NbP₂ (C2/m), +0.5% biaxial strain in the (001) plane by PET-OMat-S (machine-learned potential) → frequency of the lowest Γ-point optical mode (negative values denote imaginary frequencies) 154.6 cm⁻¹
InAl₅As₃Sb₃ (P3m1), -1.5% biaxial strain in the (11-20) plane, other dimensions held by DFT-HSE06 → frequency of the lowest Γ-point optical mode (negative values denote imaginary frequencies) 34.23 cm⁻¹
W₂SnS₃Se₃ (Cm), -0.8% biaxial strain in the (001) plane by PET-OMat-S+D3(BJ) (machine-learned potential) → frequency of the lowest Γ-point optical mode (negative values denote imaginary frequencies) 59.28 cm⁻¹
Au₂Cu₃In (P-62m) by PET-MAD-S 1.6 (machine-learned potential) → frequency of the lowest Γ-point optical mode (negative values denote imaginary frequencies) 69.03 cm⁻¹
InGaAsP (P-4m2), -0.75% uniaxial strain along [001] by GFN1-xTB (tight binding) → frequency of the lowest Γ-point optical mode (negative values denote imaginary frequencies) 31.11 cm⁻¹
GaGeBi (R-3m) by DFT-r2SCAN → frequency of the lowest Γ-point optical mode (negative values denote imaginary frequencies) 31.38 cm⁻¹
SbRh3 (Pm-3m), +2.4% biaxial strain in the (001) plane, other dimensions held by PBEsol+SOC → frequency of the lowest Γ-point optical mode (negative values denote imaginary frequencies) 99.35 cm⁻¹
RbAlF4 (P4/mmm) by DFT-PBEsol → frequency of the lowest Γ-point optical mode (negative values denote imaginary frequencies) 72.92 cm⁻¹
CdHg₂ZnTeS₃ (Amm2), +6.75% shear strain between [010] and [001] by GAM → frequency of the lowest Γ-point optical mode (negative values denote imaginary frequencies) 21.29 cm⁻¹
AgCuAl₂O₄ (P-6m2), -2.4% biaxial strain in the (0001) plane by DFT-PBEsol → frequency of the lowest Γ-point optical mode (negative values denote imaginary frequencies) 63.64 cm⁻¹, relative permittivity εr (electronic contribution, averaged over directions) 6.003, static refractive index n(0) averaged over directions 2.450, linear birefringence (e-ray index minus o-ray index) -0.260
RbTaF₃ (Pm-3m) by DFT-PBEsol → frequency of the lowest Γ-point optical mode (negative values denote imaginary frequencies) 70.97 cm⁻¹
ordered Sn₀.₂₅Si₀.₃₇₅Ge₀.₃₇₅ (Pm), -1% uniaxial strain along [001] by DFT-PBEsol → frequency of the lowest Γ-point optical mode (negative values denote imaginary frequencies) 40.75 cm⁻¹
RuIr₅ (Cmmm), +1% biaxial strain in the (001) plane by DFT-r2SCAN → frequency of the lowest Γ-point optical mode (negative values denote imaginary frequencies) 115.4 cm⁻¹
Y2In2S (R-3m), +1% biaxial strain in the (0001) plane by PET-MAD-S 1.6 (machine-learned potential) → frequency of the lowest Γ-point optical mode (negative values denote imaginary frequencies) 38.56 cm⁻¹
BiAsSe (C2/m) by DFT (LDA) → frequency of the lowest Γ-point optical mode (negative values denote imaginary frequencies) -40.62 cm⁻¹
MoFe₃Si₂ (P4/mmm), +1.6% uniaxial strain along [001], other dimensions held by DFT-PBEsol → frequency of the lowest Γ-point optical mode (negative values denote imaginary frequencies) 138.1 cm⁻¹
Mo2SSe2Te (Pm), +1% biaxial strain in the (001) plane by HSE06+D3 → frequency of the lowest Γ-point optical mode (negative values denote imaginary frequencies) 106.6 cm⁻¹
Cu2CdSiSe2Te2 (Fmm2) by DFT-PBEsol → frequency of the lowest Γ-point optical mode (negative values denote imaginary frequencies) 39.14 cm⁻¹
Pb4SSe2Te (R3m), at 3 GPa by DFT-PBEsol → frequency of the lowest Γ-point optical mode (negative values denote imaginary frequencies) 43.25 cm⁻¹
Mg₂LaZn₂ (I4/mmm), -3% biaxial strain in the (110) plane by DFT-r2SCAN → frequency of the lowest Γ-point optical mode (negative values denote imaginary frequencies) 96.22 cm⁻¹
Ni₅ZnAl₂ (Cmmm) by SevenNet-l3i5 (machine-learned potential) → frequency of the lowest Γ-point optical mode (negative values denote imaginary frequencies) 107.9 cm⁻¹
B19 MoPt, +0.5% uniaxial strain along [001] by DFT-HSE06 → frequency of the lowest Γ-point optical mode (negative values denote imaginary frequencies) 98.54 cm⁻¹
HgZnSeS (Cc), +2.4% uniaxial strain along [010], other dimensions held by Stillinger-Weber (force field) → frequency of the lowest Γ-point optical mode (negative values denote imaginary frequencies) 77.31 cm⁻¹
LiBC₄N₄ (P-43m) by DFT-PBEsol → frequency of the lowest Γ-point optical mode (negative values denote imaginary frequencies) 72.52 cm⁻¹, relative permittivity εr (electronic contribution, averaged over directions) 2.187, static refractive index n(0) averaged over directions 1.479, linear birefringence (e-ray index minus o-ray index) 0.000
Al3BN2As2 (P3m1) by MACE-MPA-0 (machine-learned potential) → frequency of the lowest Γ-point optical mode (negative values denote imaginary frequencies) 75.03 cm⁻¹
ordered In₀.₄Ga₀.₆N (I-4m2) by PET-MAD-S 1.6+D3(BJ) (machine-learned potential) → frequency of the lowest Γ-point optical mode (negative values denote imaginary frequencies) 88.26 cm⁻¹, κl,avg (300 K) 78.88 W m⁻¹ K⁻¹, basal-plane (⊥ c) lattice thermal conductivity at T = 300 K 94.39 W m⁻¹ K⁻¹, average κL at 300 K (isotopically pure) 85.74 W m⁻¹ K⁻¹
BaSb₂Al₂O₇ (R32) by DFT-r2SCAN → frequency of the lowest Γ-point optical mode (negative values denote imaginary frequencies) 49.58 cm⁻¹, relative permittivity εr (electronic contribution, averaged over directions) 3.256, static refractive index n(0) averaged over directions 1.805, linear birefringence (e-ray index minus o-ray index) -0.110
PtNi₂Al₃ (P4/mmm) by PET-OMat-S (machine-learned potential) → frequency of the lowest Γ-point optical mode (negative values denote imaginary frequencies) 82.41 cm⁻¹
GeGa₂O₄ (Ama2), +1% biaxial strain in the (010) plane by DFT-r2SCAN → frequency of the lowest Γ-point optical mode (negative values denote imaginary frequencies) 39.35 cm⁻¹, relative permittivity εr (electronic contribution, averaged over directions) 3.544, static refractive index n(0) averaged over directions 1.882
CdAl₄As₄S (R3m) by SevenNet-l3i5 (machine-learned potential) → frequency of the lowest Γ-point optical mode (negative values denote imaginary frequencies) 40.01 cm⁻¹
KIrS2 (R3m), +3% uniaxial strain along [0001], other dimensions held by PBEsol+SOC → frequency of the lowest Γ-point optical mode (negative values denote imaginary frequencies) 92.99 cm⁻¹
K₃MgCdBiO₆ (C2), on the lattice of K3MgCoBiO6 by DFT-r2SCAN → frequency of the lowest Γ-point optical mode (negative values denote imaginary frequencies) 98.88 cm⁻¹